formula, space group, functional, depth of the opposite-spin VBM below the overall VBM [eV], absolute difference between majority- and minority-spin CBM energies [eV]
TlPbUBr₆ (thallium lead uranium bromide), P3̄1c, r2SCAN+U, 1.73, 0.05
MgCr₂Sb₂(PO₄)₄, P1̄, r2SCAN+U, 1.47, 0.09
Fr₂RbMoF₆ (francium rubidium molybdenum fluoride), Fm3̄m, r2SCAN+U, 3.22, 0.14
Mg₃₀FeVO₃₂ (magnesium iron vanadium oxide), P4/mmm, r2SCAN+U, 1.06, 0.13
SrInUBr6, P-31c, r2SCAN+U, 1.21, 0.32
CuC₁₀N₃H₉Cl₂, C2, r2SCAN+rVV10, 0.02, 2.01
Na₆GaF₁₂ (sodium gallium fluoride), R3̄, r2SCAN, 0.02, 6.01
Ba₃Np₂VO₉ (barium neptunium vanadium oxide), Cc, r2SCAN+U, 0.35, 0.60